Simulation summary

r2SCAN on r2SCAN+rVV10 geometries gives a C atom (in CH4InO; bonded to 3 H and In) of the adsorbed product of the step O-InMe2* + H2O → O-InMe(OH)* + CH4 (earlier: InMe3 binds at O-H and loses Me as CH4) on α-cristobalite SiO2(101) surface with 4.9 single silanol groups per nm² (at a coverage of 0.61/nm²) (remark: the product may have lower forms) a C Bader charge (ground state) of -0.33 e, a q_Bader(C) with the core hole (hole charge included) of -1.18 e and an adsorbate's uptake of Bader electrons in response to core ionisation (overstates the charge transfer) of 0.15.